Calculated properties

## LiAl2SiB6O13(OH)3 (Cm)
r2SCAN results
density: 3.46 g/cm^3
ΔE vs. competing phases: 100 meV/atom
E_coh: 5.98 eV/atom

## TiZrAu2O5 (R-3m, No. 166)
r2SCAN+U results
density: 7.38 g/cm^3
ΔE vs. competing phases: 176 meV/atom

## La2Pd2O7 (Fd-3m)
r2SCAN results
density: 6.90 g/cm^3
ΔE vs. competing phases: -40 meV/atom
E_coh: 5.28 eV/atom

## W3BC2 (P-6m2, No. 187)
r2SCAN results
density: 15.12 g/cm^3
ΔE vs. competing phases: 186 meV/atom
E_coh: 7.61 eV/atom
D(EF): 0.37 per eV per atom

## Rh2K3 (P4/nmm, No. 129)
r2SCAN results
density: 2.50 g/cm^3
ΔE vs. competing phases: 253 meV/atom
E_coh: 2.43 eV/atom
D(EF): 0.74 per eV per atom

## SbCNS3F6 (P-1, No. 2)
r2SCAN+rVV10 results
density: 3.18 g/cm^3
ΔE vs. competing phases: 87 meV/atom
E_coh: 3.85 eV/atom

## AlIr5Zr2B2 (P4/mbm, No. 127)
r2SCAN results
density: 14.45 g/cm^3
ΔE vs. competing phases: 53 meV/atom
E_coh: 7.20 eV/atom
D(EF): 0.31 per eV per atom

## IrOsB2 (P-6m2, No. 187)
r2SCAN results
density: 15.99 g/cm^3
ΔE vs. competing phases: 38 meV/atom
E_coh: 7.14 eV/atom
D(EF): 0.31 per eV per atom

## NbLaF7 (P21/c, No. 14)
r2SCAN+rVV10 results
density: 5.07 g/cm^3
ΔE vs. competing phases: 48 meV/atom
E_coh: 5.71 eV/atom

## TiPbO2 (C2/m, No. 12)
r2SCAN+U+rVV10 results
density: 7.27 g/cm^3
ΔE vs. competing phases: 50 meV/atom
D(EF): 0.18 per eV per atom

## Al3Cs3Si20 (Pm-3n, No. 223), spin polarization neglected
LAK results
density: 2.94 g/cm^3

## Nb2SeS2 (Cmcm, No. 63)
r2SCAN+rVV10 results
density: 5.64 g/cm^3
ΔE vs. competing phases: 62 meV/atom
E_coh: 5.68 eV/atom
D(EF): 0.10 per eV per atom